{"formula": "MnPt3", "sg": "P4/mmm", "case": "+2.4% (001) biaxial strain, out-of-plane dimension fixed", "xc": "GGA-PBEsol", "net magnetization [Bohr magnetons per atom]": 0.00, "observed": "unstrained MnPt3 (Cu3Au type, Pm-3m): saturation moment per atom = 1.01 μB (0 K, ordered state)"}